PBEsol on rescaled r²SCAN cells gives the amorphous phase of Ru70Ta30 (equal spin-up and spin-down densities imposed) (remark: not checked against measurements; a learned potential made the glass) a material density of 13.85 g/cm³. r²SCAN+rVV10 gives Ti-doped polar orthorhombic Hf0.5Zr0.5O2 (Pca2₁) with Ti on 6.25% of cation sites ((001) film, +1% biaxial strain, one Hf15Zr15Ti2O64 SQS) a mass density ρ of 7.950 g/cm³ and an effective polar phonon frequency of 288 cm^-1. r²SCAN+rVV10 gives amorphous SiBCN with 8% H (remark: the glass is a bond-switching model) a material density of 2.40 g/cm³. r²SCAN+rVV10 predicts that indium-doped wurtzite GaN (33.3% of cation sites) ((0001) film, -3% biaxial strain, one Ga32In16N48 SQS) has a mass density ρ of 6.805 g/cm³, an effective polar phonon frequency (⊥ c) of 550 cm^-1 and an effective polar phonon frequency (∥ c) of 530 cm^-1. r²SCAN+rVV10 predicts that scandium-doped tetragonal HfO2 (space group P42/nmc) with Sc on 6.25% of its cation sites and compensating vacancies on 1.56% of its O sites (Hf30Sc2O63 SQS supercell, one configuration, matched to the polar phase's (111) plane at -3% biaxial strain, own lowest-energy orientation) (remark: the tetragonal cell is distorted, and is tetragonal only on average) has a mass density ρ of 9.912 g/cm³ and an effective polar phonon frequency of 302 cm^-1. r²SCAN+rVV10 predicts that Al+Ta co-substituted Hf0.5Zr0.5O2 with the tetragonal P42/nmc structure (cation-site fractions: 6.25% Al, 6.25% Ta) (zero stress, one Hf14Zr14Al2Ta2O64 special quasirandom structure (SQS)) (remark: the tetragonal cell is distorted, and is tetragonal only on average) has a mass density ρ of 8.115 g/cm³ and an effective polar phonon frequency of 246 cm^-1. r²SCAN+rVV10 gives wurtzite ZnO with Ca on 25% of the cation sites (stress-free, one quasi-random Zn36Ca12O48 cell) a mass density ρ of 4.872 g/cm³, an effective polar phonon frequency (⊥ c) of 395 cm^-1 and an effective polar phonon frequency (∥ c) of 332 cm^-1. rev-vdW-DF2 predicts that solid Ga(C11H22N3Si2)(Me)2 (C11H22N3Si2 has SMILES C[Si](C)(C)[N-]c1cccc(N[Si](C)(C)C)n1) (molecular solid, P21/c, 4 f.u. per primitive cell, assumed isostructural with the aluminum analogue) has a ρ_calc of 1.229 g/cm³ and a lattice parameter along the unique axis of 13.489 Å. DFT (PBEsol) predicts that amorphous FeSi2 (melt-quenched, begun with parallel moments) (remark: a learned potential made the glass) has a dens. of 4.94 g/cm³ and a volume change from the P4/mmm crystal with as many atoms (uncertain by 0.5 points or more) of 2.8 %. r²SCAN+rVV10 predicts that Ga+Ta co-substituted HfO2 with the tetragonal P42/nmc structure (cation-site fractions: 12.5% Ga, 12.5% Ta) (zero stress, one Hf24Ga4Ta4O64 special quasirandom structure (SQS)) (remark: the tetragonal cell is distorted, and is tetragonal only on average) has a mass density ρ of 9.910 g/cm³. r²SCAN+rVV10 predicts that Al-doped m-HfO2 (P21/c, 6.25% cation substitution, 1.56% of O sites vacant for charge compensation, dopants filling successive cation planes normal to the polar-phase c axis) (supercell of Hf30Al2O63, σ_ij = 0 for all components) has a mass density ρ of 9.795 g/cm³ and an effective polar phonon frequency of 337 cm^-1. rev-vdW-DF2 predicts that solid Ga(C7H11N2)(Me)2 (C7H11N2 has SMILES CN(C)Cc1ccc[n-]1) (molecular solid, P21/c, 4 f.u. per primitive cell, assumed isostructural with the aluminum analogue) has a ρ_calc of 1.386 g/cm³ and a lattice parameter along the unique axis of 8.952 Å. r²SCAN+rVV10 predicts that lanthanum-doped wurtzite Al0.67Sc0.33N (16.7% of cation sites) ((0001) film, 0% biaxial strain, one Al24Sc16La8N48 SQS) has a mass density ρ of 4.179 g/cm³, an effective polar phonon frequency (⊥ c) of 466 cm^-1 and an effective polar phonon frequency (∥ c) of 408 cm^-1. DFT (PBEsol) predicts that antisite disorder in PtSi (Pnma) (degree of long-range order η = 0.76, 1 for perfect order, 0 for a random alloy) (remark: the perfect host distorts too; the lattice partly rebuilt itself on relaxing; a cell changed shape, which a film might not allow) has a ρ_calc of 12.2 g/cm³ and a volumetric strain with respect to the ideal crystal with an equal number of sites (error bar of at least 0.5 percentage points) of 1.6 %. r²SCAN+rVV10 predicts that tetragonal (P42/nmc) Hf0.5Zr0.5O2 doped with 18.8 at.% Si (cation basis) (zero stress, one Hf13Zr13Si6O64 special quasirandom structure (SQS)) (remark: the tetragonal cell is distorted, and is tetragonal only on average) has a mass density ρ of 7.464 g/cm³. DFT (PBEsol) gives randomly placed interstitial O atoms in TaSi2 (P6222) (12.2 for every 100 atomic sites of the perfect crystal) (remark: the interstitials may not be on their most stable site) a ρ_calc of 8.63 g/cm³ and a volumetric strain with respect to the ideal crystal with an equal number of sites (error bar of at least 0.5 percentage points) of 8.8 %. r²SCAN+rVV10 gives the monoclinic polymorph of ZrO2 (space group P21/c) (on a (101) polar-phase template at +3% epitaxial strain, each phase in its own minimum-energy orientation) a mass density ρ of 6.087 g/cm³ and an effective polar phonon frequency of 354 cm^-1. r²SCAN+rVV10 gives Pca2₁ Hf0.5Zr0.5O2 ((111) film, +3% biaxial strain, one Hf16Zr16O64 SQS) a mass density ρ of 7.993 g/cm³ and an effective polar phonon frequency of 271 cm^-1. r²SCAN+rVV10 gives polar orthorhombic HfO2 (space group 29) with cation-site Mg at 9.38% and compensating O vacancies on 4.69% of the O sublattice (zero stress, one Hf29Mg3O61 special quasirandom structure (SQS)) a mass density ρ of 9.827 g/cm³ and an effective polar phonon frequency of 291 cm^-1. r²SCAN+rVV10 gives In+Nb co-substituted Hf0.5Zr0.5O2 with the tetragonal P42/nmc structure (cation-site fractions: 12.5% In, 12.5% Nb) (zero stress, one Hf12Zr12In4Nb4O64 special quasirandom structure (SQS)) a mass density ρ of 7.861 g/cm³. rev-vdW-DF2 gives solid In(C17H30N3)(Me)2 (C17H30N3 has SMILES C1CCC(N=C([N-]C2CCCCC2)N2CCCC2)CC1) (molecular crystal, space group Pbcn, 4 formula units per primitive cell, hypothetical packing copied from the Al analogue) (remark: the real compound may be bridged, and far less volatile) a ρ_calc of 1.461 g/cm³, a shortest of the three unit-cell edge lengths of 9.889 Å, a median(a, b, c) of 10.403 Å and a longest lattice parameter of 18.616 Å. DFT (PBEsol) gives randomly placed H atoms on N sites in HfN (Fm-3m) (N-site fraction 6%, overall site fraction 2.9/100) a ρ_calc of 14.1 g/cm³ and a volumetric strain with respect to the ideal crystal with an equal number of sites (error bar of at least 0.5 percentage points) of 0.0 %. rev-vdW-DF2 predicts that solid C16H41N3Si3 (SMILES CC(C)N=C(N(C(C)C)[Si](C)(C)C)N([Si](C)(C)C)[Si](C)(C)C) (molecular crystal, space group P-1, 2 formula units per primitive cell) has a ρ_calc of 1.068 g/cm³. r²SCAN+rVV10 predicts that P42/nmc-phase ZrO2 with 6.25% Al and 3.12% Ge cation substitution, compensated by vacancies on 1.56% of the O sites (zero stress, one Zr29Al2GeO63 special quasirandom structure (SQS)) (remark: the tetragonal cell is distorted, and is tetragonal only on average) has a mass density ρ of 5.880 g/cm³ and an effective polar phonon frequency of 250 cm^-1. r²SCAN+rVV10 gives Mg+Mo co-substituted ZrO2 with the tetragonal P42/nmc structure (cation-site fractions: 3.12% Mg, 3.12% Mo) (zero stress, one Zr30MgMoO64 special quasirandom structure (SQS)) a mass density ρ of 6.002 g/cm³ and an effective polar phonon frequency of 220 cm^-1. rev-vdW-DF2 predicts that solid Pb(C9H10NS2)2 (C9H10NS2 has SMILES CN(Cc1ccccc1)C(=S)[S-]) (molecular crystal, SG P2/c, 2 f.u./primitive cell) has a ρ_calc of 2.060 g/cm³ and a lattice parameter along the unique axis of 5.085 Å. DFT (PBEsol) gives Ru80Si20 in the amorphous state (melted and then quenched) (remark: a learned potential made the glass) a dens. of 10.7 g/cm³. r²SCAN+rVV10 gives polar orthorhombic Hf0.5Zr0.5O2 (space group 29) with cation-site Sc at 6.25% and compensating O vacancies on 1.56% of the O sublattice ((001) film, -2% biaxial strain, one Hf15Zr15Sc2O63 SQS) a mass density ρ of 8.185 g/cm³ and an effective polar phonon frequency of 325 cm^-1. r²SCAN+rVV10 gives polar orthorhombic ZrO2 (space group 29) with cation-site Sr at 3.12% and compensating O vacancies on 1.56% of the O sublattice ((111) film, -3% biaxial strain, one Zr31SrO63 SQS) a mass density ρ of 6.176 g/cm³ and an effective polar phonon frequency of 312 cm^-1. r²SCAN+rVV10 predicts that lutetium-doped tetragonal ZrO2 (space group P42/nmc) with Lu on 12.5% of its cation sites and compensating vacancies on 3.12% of its O sites (zero stress, one Zr28Lu4O62 special quasirandom structure (SQS)) has a mass density ρ of 6.558 g/cm³ and an effective polar phonon frequency of 248 cm^-1. DFT (PBEsol) predicts that antisite disorder in NiSi2 (Fm-3m) (degree of long-range order η = 0.50, 1 for perfect order, 0 for a random alloy) (remark: a cell changed shape, which a film might not allow; not fully relaxed) has a ρ_calc of 4.70 g/cm³ and a volumetric strain with respect to the ideal crystal with an equal number of sites (error bar of at least 0.5 percentage points) of 3.7 %.